DFT results

## iron copper nickel germanide Fe3CuNi2Ge2 (space group Fmmm, no. 69)
GGA-PBEsol results
theoretical density: 9.021 g/cm^3
average nearest-neighbor distance: 2.486 Å
unit-cell parameter a: 6.851 Å
b lattice parameter: 7.208 Å
unit-cell edge length c: 7.361 Å
Cu-site bond length averaged over the 12 nearest neighbours: 2.525 Å